DFT results

| formula | symmetry | system | functional | remark | result |
|---|---|---|---|---|---|
| an adatom of Zr on free-standing monolayer 2H-MoSe2 | - | - | r2SCAN+rVV10 | the same atoms are lower as another defect; not checked against measurements | binding energy of the free neutral atom to the sheet (positive if bound) 2.40 eV |
| PtAl2 | Fm-3m | Mo replacing Pt | optB86b-vdW on r2SCAN geometries | not checked against measurements | defect formation energy of dissolved Mo, chemical potentials fixed by bulk Mo and bulk Pt 4.32 eV |